Computed values

SOGGA predicts that KRb3AuICl2 (Pm) has an electron band mass of 0.73 m_e.
r2SCAN+D3(BJ) gives ordered ZnS0.8Te0.2 (I-4m2) an electron band mass of 0.19 m_e.
r2SCAN+D3(BJ) gives ordered GaAs0.8Sb0.2 (Imm2) an electron band mass of 0.05 m_e.
TASK gives Li4CuBr5 (R3m) an electron band mass of 0.45 m_e.
DFT-PBEsol gives Na2YLiI5Br (P1) an electron band mass of 1.66 m_e.
BLYP predicts that CsO (Immm) has an electron band mass of 0.65 m_e.
TASK gives K2Ba2BiSb (P-4m2) (superlattice period 1 + 1) (remark: doubtful) an electron band mass of 1.27 m_e.
SCAN+rVV10 gives K2CaCdSb2 (P-4m2) an electron band mass of 0.12 m_e.
DFT-PBEsol gives Cs2PdO2 (Cmc21) an electron band mass of 1.08 m_e.
M11-L gives ordered Ge2.5Si0.5N4 (R-3m) an electron band mass of 0.40 m_e.
hybrid DFT (HSE06) predicts that Al2B2P3Sb (R3m) has an electron band mass of 0.36 m_e.
DFT (r2SCAN) gives β-Sn3N4 (P63/m) an electron band mass of 0.11 m_e.
HSE06+D3(BJ) gives ordered GeS0.5Se1.5 (Cm) an electron band mass of 0.46 m_e.
PBEsol+D3(BJ) predicts that CuAgGa2Br8 (C2) has an electron band mass of 0.34 m_e.
LMBJ predicts that TiAuGa (F-43m) has an electron band mass of 0.84 m_e.
DFT-PBEsol predicts that CsRb5Au2C8N8 (P1) (remark: doubtful: the cell isn't fully relaxed) has an electron band mass of 2.98 m_e.
DFT-PBEsol predicts that InAsO4 (C2221) (remark: doubtful: it relaxed to a cell whose proportions differ from the given one's by over 8%) has an electron band mass of 0.39 m_e.
rev-vdW-DF2 gives Sr2Ca4TeSe2S3 (C2) (remark: doubtful) an electron band mass of 0.39 m_e.
DFT-PBEsol predicts that LiAlS2O8 (C2/m) has an electron band mass of 0.59 m_e.
DFT (r2SCAN) gives Ge3Se2Te (P21/m) (remark: doubtful) an electron band mass of 0.11 m_e.
DFT (r2SCAN) predicts that BaPbNb2N2O4 (I4mm) (remark: doubtful) has an electron band mass of 0.62 m_e.
AK13 predicts that Ga3BP3Sb (Amm2) has an electron band mass of 0.27 m_e.
DFT (r2SCAN) gives In2B2O4SeS (Cm) (remark: doubtful) an electron band mass of 0.37 m_e.
r2SCAN-L gives InAl4Sb4As (Cm) an electron band mass of 0.26 m_e.
TASK gives MgCd3Pb2O8 (R-3m) an electron band mass of 0.20 m_e.
N12 gives Ca2AlVO6 (Fm-3m) (remark: doubtful) an electron band mass of 1.23 m_e.
DFT-PBEsol predicts that MgCd2Zn2Te5 (R3m) has an electron band mass of 0.08 m_e.
DFT-PBEsol gives Lu2Si2Se7 (C2/m) an electron band mass of 0.28 m_e.
DFT (r2SCAN) gives Cs2InScS4 (P-3m1) an electron band mass of 0.84 m_e.
DFT-PBEsol predicts that ZnInGaSe2STe (P1) has an electron band mass of 0.14 m_e.
DFT (r2SCAN) predicts that Rb2TeBrCl5 (Cm) (remark: doubtful) has an electron band mass of 0.61 m_e.
TASK predicts that ordered Rb1.5K0.5O (P-4m2) has an electron band mass of 0.45 m_e.